Simulation summary

1. monoclinic Li$_{3}$TaO$_{4}$ (lithium orthotantalate) (space group No. 13), substitutional phosphorus on the oxygen site (P$_{\mathrm{O}}$) (5-fold site), 1 in 16: OFR2 (remark: doubtful) total spin moment m$_{s}$ of the cell 1 Bohr magnetons
2. (10$\bar{1}$0)-oriented hexagonal CrNbSi surface (space group No. 189), 5.7 Å film: HSE06 total magnetic moment per atom 0.53 μB per atom
3. (110)-oriented cubic GaNi$_{2}$Sc surface (space group No. 225), 4.2 Å film: PBEsol E$_{vac}$ − E$_{F}$ 3.54 eV
4. tetragonal Al$_{4}$Ga$_{3}$CuBa$_{2}$ (space group No. 115): PBEsol density of electronic states g(E) within roughly 0.4 eV on either side of the Fermi level 0.365 states/eV per atom
5. TaMo3C2N2 (space group P-6m2), (11-20) surface, 4.3 Å film: HSE06 E$_{vac}$ − E$_{F}$ 4.05 eV
6. (100)-oriented orthorhombic Rb$_{4}$FrH$_{5}$ surface (space group No. 71), 8.5 Å film: MVS ionization potential (IP) 3.35 eV
7. orthorhombic NiAl$_{3}$ (nickel trialuminide) (space group No. 47), substitutional germanium on the aluminum site (Ge$_{\mathrm{Al}}$) (next to 10 Al and 2 Ni), 1 in 24: LAK density of electronic states g(E) within roughly 0.4 eV on either side of the Fermi level 0.365 states/eV per atom
8. rock salt indium phosphide (space group No. 225), substitutional silver on the indium site (Ag$_{\mathrm{In}}$), 6.25% Ag: PBEsol density of electronic states g(E) within roughly 0.4 eV on either side of the Fermi level 0.466 states/eV per atom
9. tetragonal In$_{5}$PdZr (space group No. 123), neutral palladium-site vacancy (V$_{\mathrm{Pd}}$), 28-atom cell, from the pure elements: HSE06 (remark: doubtful: it includes the strain energy of another functional's geometry) formation energy E$_{f}$ 1.74 eV
10. monoclinic Al$_{8}$Cu$_{2}$AgNi$_{3}$ (space group No. 6): PBEsol (remark: doubtful: the k-mesh, or the interpolation on it, may be too coarse) a-axis lattice constant 4.785 Å, unit-cell edge length b 2.798 Å
11. monoclinic Mo$_{2}$WTaN$_{4}$ (space group No. 5), neutral tungsten-on-molybdenum antisite defect (W$_{\mathrm{Mo}}$) (site 2 of 2), 24-atom cell: HSE06 density of electronic states g(E) within roughly 0.4 eV on either side of the Fermi level 0.416 states/eV per atom
12. rhombohedral ordered Si$_{0.5}$Ge$_{0.5}$ (space group No. 160), neutral silicon-site vacancy (V$_{\mathrm{Si}}$) (site 1 of 8), 48-atom cell: HSE06 calculated gap between the highest occupied and lowest unoccupied levels 0.000 eV